formula & theory & remark & result \\
\hline
MoB$_2$(10$\bar{1}$4) on top of Ba$_2$Bi$_2$O$_5$(100) & r2SCAN+rVV10 with HSE06 band edges & this method failed a lab check: a barrier's change between two metals on one substrate & electron injection barrier 0.74 eV; hole injection barrier 1.99 eV \\
PtSe$_2$(0001) on an Ag$_2$F(01$\bar{1}$1) substrate & r2SCAN+rVV10 & - & work of separation 0.80 J m-2; minimum atom–atom distance between film and substrate 2.67 Å; V$_{CPD}$ 0.21 eV \\